First-principles data

With PBEsol on rescaled r²SCAN geometries, we obtain for an unsupported (100) film with a thickness of 1.37 nm, made of zirconium nitride in Fm$\bar{3}$m, no. 225 (6 monolayers, 300 K, transport along [001]) (remark: not checked against measurements) a width-normalised ballistic conductance for a chemical potential shift of -0.2 eV of 15.5 G₀/nm, a width-normalised ballistic conductance for a chemical potential shift of -0.1 eV of 15.4 G₀/nm, a width-normalised ballistic conductance for a chemical potential shift of +0.1 eV of 15.5 G₀/nm and a width-normalised ballistic conductance for a chemical potential shift of +0.2 eV of 16.3 G₀/nm. With rev-vdW-DF2, we obtain for the reaction BOCH(CH2N(CH3)2)(CH3)* → dmap* + B* on Ni(111) (dmap: 1-dimethylamino-2-propoxide) a length of the breaking B-O bond in the transition state of 2.16 angstrom, a TS imaginary mode frequency with a frozen slab (absolute value) of 103 cm⁻¹, a net atomic Bader charges summed over the adsorbate in the transition state of -0.26 e and a ZPE(TS) − ZPE(reactant state) of -0.06 eV. With r²SCAN with HSE06 band edges, we obtain for Re on Ge's site in zinc-blende GeSi in F-43m (with the pure elements as reservoirs) (remark: not checked against measurements) a formation energy (E$_F$ = E$_g$/2) of 2.25 eV and an energetically most favorable charge state, Fermi level halfway between VBM and CBM of -1 e. With transition-state theory on rev-vdW-DF2 on r²SCAN+rVV10 geometries, we obtain for one bromine atom on suspended graphene containing a single carbon vacancy (remark: not checked against measurements; the atom probably desorbs more easily than it passes; rough, by a factor of ten or more; no tunnelling) a log10 of the rate constant in s⁻¹ for crossing the barrier through the sheet from the landing site at 25 °C of -81.8 and a log10 of the rate constant in s⁻¹ for crossing the barrier through the sheet from the landing site at 400 °C of -29.7. With transition-state theory on HSE06-D3(BJ)//r²SCAN+rVV10, we obtain for Ge2H6 adsorbed on Si(100)-(2×1), with one Cl on each dimer atom (1.18 nm² cell, gas at 10 Pa) (remark: not checked against measurements) a log10 θ$_{mol}$,eq (fractional, non-reactive) at 250 °C of -9.0. With RPBE ΔSCF on r²SCAN+rVV10 geometries, we obtain for a surface Rh atom (bonded to 9 Rh, and to Co of the adsorbate; level with the adsorbate-free surface's top heavy atom) beside the adsorbed product of the step CoCp(CO)2 → Co(C5H5)(CO)* + CO* on uncovered (111) face of rhodium (adsorbed at an areal density of 1.01/nm²) (remark: its lab check passed, but had no case like this; the product may have lower forms) a binding energy of the Rh 3d5/2 photoemission line (zero at the Fermi level, calibrated using one measured line) of 307.04 eV and a Rh 3d5/2 binding energy shift relative to the substrate peak of -0.18 eV. With r²SCAN-D4/SMD//B3LYP-D4 with no outer waters, we obtain for the aqueous equilibrium [Au(S2O3)(H2O)]⁻ + S2O3²⁻ ⇌ [Au(S2O3)2]³⁻ + H2O (ligand, in any protonation state: thiosulfate) (remark: the same calculation in ωB97M-V/SMD missed its lab check; the method's mean absolute error on like measurements is 8.8 log units) a log10 of the complex formation constant at 25 °C of 19.1. Calculations on the gas-phase dissociation Ru(CO)4(NH3)⁺ → Ru(CO)3(NH3)⁺ + CO with ωB97M-V//ωB97X-D3(BJ) (remark: not checked against measurements; far from the other functionals) yield a D(0 K) of 0.93 eV. With ωB97M-V//r²SCAN+rVV10, we obtain for the reaction O-[C3H9Si]* + Ru(EtCp)2 → O-Ru(EtCp)* + [C3H9Si]EtCp (Ru(EtCp)2 = bis(ethylcyclopentadienyl)ruthenium) at a full inhibitor layer of (diethylamino)trimethylsilane (bound by SiMe3(NEt2) + H* → SiC3H9* + C4H11N; 2.8 per nm²), less one molecule per cell, on amorphous SiO2 with 4.1 OH per nm² (1.45 nm² cell) (remark: not checked against measurements; a higher saddle may lie on the way; from a constrained structure, not a true saddle; one patch of a glass that a learned potential made; the slab has a lower form) an apparent barrier (transition state vs. separated reactants) of 3.01 eV and a transition-state energy relative to the adsorbed state of 3.94 eV. Calculations on the aqueous oxidation of the Si-Si bond of SiF-Si across the dimer of a nine-atom cage cut from Si(100) and capped with H (a cluster model of silicon) by peracetic acid (microsolvated by 3 additional H2O, c(etchant) = 1 mol/L, oxidation in multiple steps) with PBE0-D3(BJ)/SMD//B3LYP-D4 (remark: this method missed its lab check; the change with temperature is unreliable) yield a common logarithm of the transition-state theory (TST) rate per bond per second in 1 molar etchant at 80 °C of 1.4. With RPBE on r²SCAN geometries, we obtain for cobalt diffusion by exchange with a vacancy in niobium carbide in Fm$\bar{3}$m, no. 225 (substitutional on the Nb site, paired with V_Nb) (remark: the same calculation in r2SCAN missed its lab check; the ideal crystal is unstable in this method; a lower path may be missing) an activation energy for diffusion with a frozen-in vacancy concentration of 3.56 eV. Calculations on an oxygen vacancy in hafnium silicate in I4$_1$/amd, no. 141 (charge -3, spin 1/2, about Cs symmetry, nucleus: Hf with 7 O at 2.09 to 2.38 Å and 1 Hf at 3.06 Å, 3.06 Å from the atom with the most spin) with PBEsol on HSE06 geometries (remark: the state is in doubt) yield a ∫(ρ↑ − ρ↓) dV over the atom's Voronoi cell of 0.097 electrons. With DFT-r2SCAN, we obtain for a vacancy of C next to interstitial H in 4H-SiC in P63mc (4H polytype, charge +3, C1 but nearly Cs symmetry, atom: the defect's H, with 2 Si as neighbours) a bond angle θ(Si-H-Si) of 121 degrees. Calculations on the isolated neutral Mn–As diatomic system (lowest-energy state found, with respect to the isolated atoms) with scalar-relativistic ωB97M-V (remark: not checked against measurements) yield a pair interaction energy at an interatomic distance of 1.2 Å of 42.02 eV, a pair interaction energy at an interatomic distance of 1.3 Å of 26.77 eV, a pair interaction energy at an interatomic distance of 1.4 Å of 16.60 eV, a pair interaction energy at an interatomic distance of 1.5 Å of 10.08 eV, a pair interaction energy at an interatomic distance of 1.6 Å of 5.924 eV and a pair interaction energy at an interatomic distance of 1.8 Å of 1.607 eV. Calculations on the removal of one surface atom as AlO(g) on initially bare RuAl(110), after adsorbing 23.9 O per nm² (1.00 nm² cell) with RPBE//r²SCAN+rVV10 (remark: not checked against measurements; a rebuilt layer, which a real surface needn't reach; an upper bound; r2SCAN+rVV10's magnetism here may be an artefact) yield an E$_{removal}$ (easiest site found, any ligands from the surface) of 6.03 eV. Calculations on a random distribution of Al on the Sc sublattice of ScAl in Pm$\bar{3}$m, no. 221 (mean over directions with stationary atoms, defect-to-lattice-site ratio 6.1:100, or 12% of the scandium positions) with r²SCAN + Kubo-Greenwood on PBEsol geometries (remark: not checked against measurements; many defects may have changed form on relaxing; a cell changed shape, which a film might not allow) yield a ρ$_{res}$ of 112 uOhm cm and a specific residual resistivity of the defects ρ$_0$/c of 18 μΩ cm per % of sites. Calculations on RhZn$_{13}$ in C2/m, no. 12 with rev-vdW-DF2 yield a top of the phonon spectrum, neglecting LO/TO splitting of 251 cm⁻¹, a ZPE of 0.023 eV/atom and a molar vibrational entropy at 298 K (per mole of formula units) of 576.8 J/(mol K). Calculations on Si-site-doped SiGe (F-43m) with 7.3×10²⁰ In atoms per cm³ (3.12% of that sublattice) (atomically ordered alloy, neutral dopants on a regular lattice, r2SCAN cell of the dopant-free crystal, SOC off) with DFT-r2SCAN (remark: the same calculation in HSE06 missed its lab check) yield a hole optical effective mass of 0.326 m0 and an ω$_p$ (unscreened) of 1.76 eV. Calculations on aqueous-phase scission of the silicon–nitrogen bond in Si(OH)$_3$-N(CH$_3$)$_2$ (a molecular model for SiCN) by HF (3 added explicit waters, c(etchant) = 1 mol/L, along the associative path) with ωB97M-V/SMD//B3LYP-D4 (remark: this method missed its lab check; ωB97M-V's Si-N barriers are far below those from measured etch rates) yield an in vacuo electronic energy contribution to the free energy of activation at 25 °C of 46.4 kJ/mol, an implicit-solvent correction to the activation free energy at 25 °C of -12.1 kJ/mol, a ΔZPE term of the free-energy barrier ΔG‡ at 25 °C of -11.3 kJ/mol, a thermal contribution to the activation enthalpy (excluding zero-point energy) at 25 °C of 2.3 kJ/mol and an activation entropy term −TΔS‡ at 25 °C of -6.9 kJ/mol. Calculations on the aqueous cleavage of the Si-O bond of Si(OH)3-OAl(OH)3⁻ (a cluster model of a silicate of Al) by HF (3 added explicit waters, c(etchant) = 1 mol/L, along the associative path) with B3LYP-D4/C-PCM (remark: this method missed its lab check; the metal has fewer neighbors than in many solids, so may react far more easily than its film; the metal may hold too few waters; forms with a further bridge, which can be much lower, were left out) yield a ΔG at 25 °C from the lower to the upper of the two points defining the ωB97M-V barrier of 78.3 kJ/mol. With PBE0-D3(BJ)/SMD//B3LYP-D4, we obtain for the wet-etch step in which HCl in water breaks the Ge-O bond of GeF$_3$-OSiH$_3$ (cluster model of the oxide formed on SiGe) (3 additional explicit water molecules, 1 M preassociated etchant, associative pathway) (remark: this method missed its lab check) a free energy of the pre-reaction complex with respect to the isolated reactants at 25 °C of 34.3 kJ/mol, a ΔG of the first intermediate (adduct) vs. separated reactants at 25 °C of -22.7 kJ/mol, a G(TS2) − G(separated reactants) for the Ge–O bond-forming and H-transfer step at 25 °C of -8.8 kJ/mol, a G(INT2, adduct) − G(separated reactants) at 25 °C of -22.4 kJ/mol, an Int3 adduct free energy vs. free reactants (25 °C) of -29.6 kJ/mol and a G(INT4, adduct) − G(separated reactants) at 25 °C of -5.7 kJ/mol. With a mean-field microkinetic model on RPBE//rev-vdW-DF2 (worse than guessing on published processes), we obtain for the Ru(Me-amd)2(CO)$_2$/(CH$_3$)$_3$CNH$_2$ thermal ALD process for Ru on Ru(0001) (doses: 10 Pa for 2 s then 100 Pa for 10 s, with 5 s purges, Me-amd: N,N'-dimethylacetamidinate) (remark: this model missed its lab check; the model has no sink for the precursor's carbon, so any that stays limits growth; no growth of Ru; that may be false, as this functional puts deposition too far uphill) a net Ru atom uptake per ALD cycle at 100 °C of 0.00 atoms/nm² and a net Ru atom uptake per ALD cycle at 200 °C of 0.00 atoms/nm². With HSE06//r²SCAN+rVV10, we obtain for the reaction HF(g) → HF(surface, split or whole) on rearranged form of amorphous HfO2 with F, after adsorbing 1.7 HF per nm² (1.20 nm² cell) (remark: not checked against measurements; a rebuilt layer, which a real surface needn't reach; one patch of a glass that a learned potential made) an average reaction energy from zero to this coverage of -1.06 eV and an average reaction energy from 0.8 per nm² to this coverage of -1.20 eV. Calculations on CH$_3$C(CH$_2$)CH$_3$ on Cu(111) with rev-vdW-DF2 yield a vibrational zero-point energy change accompanying adsorption of 0.01 eV, a q$_{Bader}$(ads) of 0.03 e, an adsorption-induced work function change at a coverage of one adsorbate per 0.9 nm² of -0.84 eV and a largest harmonic frequency of the adsorbed species of 3102 cm⁻¹. With PBE0-D3(BJ)//ωB97X-D3(BJ), we obtain for the gas-phase dissociative ionization e⁻ + Si(SiMe3)F3 → SiF3⁺ + SiMe3 + 2 e⁻ (remark: not checked against measurements) a thermochemical threshold E$_{th}$(0 K) of 12.86 eV. Calculations on the gas-phase reaction SiCl2I2 → SiCl2 + I2 with rev-vdW-DF2//PBE0-D3(BJ) (remark: the same calculation in ωB97M-V missed its lab check on main-group barriers) yield an activation enthalpy ΔH‡ at 298 K, one step of 256.7 kJ/mol. With r²SCAN+rVV10//rev-vdW-DF2, we obtain for the reaction Mo(C6H6)* → Mo(cyclo[CCHCHCHCHCH])* + H* on Mo(111) (remark: this method puts whole depositions too far uphill) an energy change of the surface reaction, each species adsorbed on its own of -0.26 eV. Calculations on the gas-phase dissociative electron attachment e⁻ + TiCl3(OiPr) → TiCl2(OiPr) + Cl⁻ with ωB97M-V//ωB97X-D3(BJ) (remark: not checked against measurements) yield a thermochemical threshold E$_{th}$(0 K) of 0.23 eV. With rev-vdW-DF2 on r²SCAN+rVV10 geometries, we obtain for one Xe atom in amorphous Si$_{44}$N$_{62}$H$_{26}$ (a model of SiN:H at 20 at.% H concentration) (bottleneck in one glass cell, ring composition 7 Si + 7 N, center-to-nearest-atom distance 1.38 Å in the unperturbed host, shortest contact r(Xe···H) = 2.28 Å) (remark: not checked against measurements; the glass is a bond-switching model; bonds of the glass change; counted from a lower form of the glass) a bottleneck energy of the easiest diffusion path through the glass, relative to the most stable site of 5.33 eV. Calculations on the H$_3$PO$_4$-promoted aqueous hydrolysis of the Si-Si bond of Si(OH)$_3$-SiH$_3$ (Si cluster model) (3 added explicit waters, c(etchant) = 1 mol/L, along the associative path) with r²SCAN-D4/SMD//B3LYP-D4 (remark: this method missed its lab check) yield a free energy of the pre-reaction complex with respect to the isolated reactants at 25 °C of 15.5 kJ/mol, a Gibbs free energy of the intermediate (adduct) relative to the separated reactants at 25 °C of 69.5 kJ/mol, a ΔG(TS2) vs. separated reactants (Si–Si cleavage, 3 H transfers, 25 °C) of 95.1 kJ/mol and a Gibbs energy ΔG of the post-reactive complex relative to the reactants at infinite separation (25 °C) of -84.2 kJ/mol. Calculations on dissociative electron attachment to gas-phase IrFCl₂ yielding F⁻ and IrCl₂ with PBE0-D3(BJ)//ωB97X-D3(BJ) (remark: not checked against measurements) yield a thermochemical threshold E$_{th}$(0 K) of -0.01 eV. With HSE06 on r²SCAN geometries, we obtain for an In atom (neighbours O at 2.14, 2.14, 2.15, 2.18 and 2.22 Å; nearest metal Zn at 3.02 Å; 4.5 Å from the defect) at an O vacancy (charge +1; the missing O was bonded to 3 In and 1 Zn; nearest metals In at 2.1 Å, In at 2.3 Å, Zn at 2.6 Å, In at 2.7 Å and Zn at 2.9 Å) in amorphous indium gallium zinc oxide with an atomic ratio of In:Ga:Zn = 3:1:1 (remark: a learned potential made the glass; it may ionize in a larger cell; this form is never the stable one in HSE06) a s-orbital spin population in the atom's PAW sphere of 0.006 electrons, a n$_p$↑ − n$_p$↓ within the atomic PAW sphere of 0.000 electrons and a l = 2 spin population in the atom's PAW augmentation sphere of 0.000 electrons.